Formula & Space group & Case & Functional & Remark & Result \\
\hline
fivefold-coordinated site on the α-AlF3 (01-12) surface & - & reaction Al* + F* + iPrOH(g) → Al(OiPr)* + HF(g) at a top Al atom (originally bonded to 5 F), 1.92 nm² cell & ωB97M-V//r2SCAN+rVV10 & not checked against measurements & reaction energy of the ligand's uptake -0.15 eV \\
anatase TiO2 (I41/amd) with Ce at 3.12% of the Ti positions and a dopant density of 9.1 × 10²⁰ /cm³ & - & periodic array of neutral dopants, at the undoped r2SCAN lattice, no spin-orbit coupling & LAK on r2SCAN geometries & the same calculation in HSE06 missed its lab check & calculated change in the band gap on doping (between the host-like band edges) 0.047 eV \\
CH2OH adsorbed on Mo(110) precovered with 2.9 (CH3)3CN per nm² & - & 1.75 nm² cell & optB88-vdW//rev-vdW-DF2 & the same calculation in rev-vdW-DF2 missed its lab check on clean surfaces; the clean surface's cell may differ in width & change in adsorption energy from the clean surface (positive if weaker) 0.25 eV \\
CH3CH2I* → CH3CHI* + H* on Ru(0001) precovered with 5.9 CH3/nm² & - & 1.02 nm² cell & optB88-vdW//rev-vdW-DF2 & the same calculation in rev-vdW-DF2 missed its lab check on clean surfaces' barriers; an adsorbed state may be short-lived; the barrier may be too high, as the path starts above the reactants' lowest state & reverse activation barrier from the separately adsorbed products 0.81 eV \\
CHCHC* dissociation into CHC* and CH* on the Si/Ti-terminated Ti5Si3(0001) surface & - & - & rev-vdW-DF2 & the program warned about an electronic state & C-C distance in the transition state (breaking bond) 1.91 Å; magnitude of the transition state's imaginary frequency (rigid slab) 290 cm-1; net Bader charge on the adsorbate in the transition state -2.65 e; zero-point correction to the forward barrier -0.08 eV \\
grain-boundary diffusion of B along the Σ11 (113)[1-10] symmetric tilt boundary of fcc Ir & - & - & DFT-PBEsol & the same calculation in r2SCAN missed its lab check & migration barrier of the interstitial B (along [1-10]) 2.39 eV; migration barrier of the interstitial B (along [33-2]) 2.81 eV \\
diamond-cubic Ge & Fd-3m & interstitial Li, at the measured lattice, charge +1, Td symmetry & DFT (r2SCAN) & - & mean distance from Li to 4 Ge neighbours (for the defect's Li, 64-site cell, one k-point) 2.532 Å; net spin moment 0 μB \\
reaction Sc(N(CH3)2)2* → Sc(CH3NCH2)(N(CH3)2)* + H* on Sc/Si-terminated ScSi(010) (axes c < a < b) & - & - & optB88-vdW//rev-vdW-DF2 & this method puts whole depositions too far uphill & reaction energy (each species adsorbed separately) -0.49 eV \\
Gd-doped Pbcn HfO2 (6.25 cat.% Gd) with compensating O vacancies on 1.56% of O sites & - & clamped to the polar phase's (001) plane at -3% biaxial strain, in its own lowest orientation, one quasi-random Hf30Gd2O63 cell & DFT-PBEsol & not checked against measurements & shortest edge of the pseudocubic cell 4.885 Å; middle edge of the pseudocubic cell 5.090 Å; longest edge of the pseudocubic cell 5.765 Å \\
Pd2Si & P-62m & Mg dopant on a Pd site, the lowest of the inequivalent sites & PBEsol on r2SCAN geometries & not checked against measurements & solution energy (against bulk Mg and bulk Pd) 0.10 eV \\
the intermediate in the aqueous cleavage of the Si-O bond of Si(OH)2-O in the ring Si(OH)2O(Si(OH)2O) (a cluster model of strained SiO2) by HF with H3O⁺ & - & 3 further explicit waters, etchant at 1 mol/L, its parts already together, associative path; at this point: adduct & B3LYP-D4/C-PCM & - & Si-O distance (bond to the leaving group) 1.792 Å; Si-F distance (new bond) 1.667 Å; angle between the new bond and the bond to the leaving group 88 degrees \\
polar Pca2₁ phase of HfO2 with 6.25 cat.% Ba and compensating vacancies on 3.12% of O sites & - & clamped to the polar phase's (111) plane at 0% biaxial strain, in its own lowest orientation, one quasi-random Hf30Ba2O62 cell & DFT (r2SCAN) & not checked against measurements & energy relative to the polar Pca21 film 0.0 meV per formula unit \\
Hf & P63/mmc & brittle cleavage parallel to the (10-10) crystallographic plane, cut between atomic planes 1.84 Å apart & DFT (r2SCAN) & r2SCAN probably overstates the clean faces' magnetism & rigid separation energy (at a rigid opening of 1.05 Å) 1.796 J/m²; rigid separation energy (at a rigid opening of 1.4 Å) 2.423 J/m²; rigid separation energy (at a rigid opening of 1.9 Å) 3.108 J/m²; rigid separation energy (at a rigid opening of 2.6 Å) 3.707 J/m²; rigid separation energy (at a rigid opening of 3.6 Å) 4.038 J/m²; rigid separation energy (rigidly separated, far apart) 4.153 J/m² \\
gas-phase TS for protolytic formation of Mo(OH)4F2 from Mo(OH)3F3 and H2O with release of HF & - & singlet path & ωB97X-D3(BJ) & - & H-F distance (forming bond) 1.00 Å; H-F Mayer bond order (forming bond) 0.74 \\
near-interface H interstitial at SiO2 on GaN(1-100) & - & 3.3 Å into the amorphous SiO2 from interface 1, bonded to 1 O at charge +1, bonded to 1 Si at charge -1 & TASK & one site in one model; its depth differs with its charge; the same calculation in HSE06 missed its lab check & transition level above valence band of GaN (+1/-1) 2.45 eV \\
CuAl2 & I4/mcm & Re solute, rich limits set by the pure elements or spontaneous vacancies, ignoring other compounds & RPBE on r2SCAN geometries & the same calculation in r2SCAN missed its lab check & equilibrium activation energy of diffusion by Al vacancies, from its most stable site (Cu-rich) 2.49 eV; equilibrium activation energy of diffusion by Al vacancies, from its most stable site (Al-rich) 3.40 eV \\